argutite (GeO2), interstitial Ti atom by r²SCAN => distance from the Ti atom to its nearest neighbour, O (charge +4) 1.77 Å, distance from the Ti atom to its nearest neighbour, O (charge +2) 1.84 Å
C-type Sc2O3, interstitial Ti atom by r²SCAN (remark: this charge state isn't settled) => distance from the Ti atom to its nearest neighbour, O (charge +1) 2.15 Å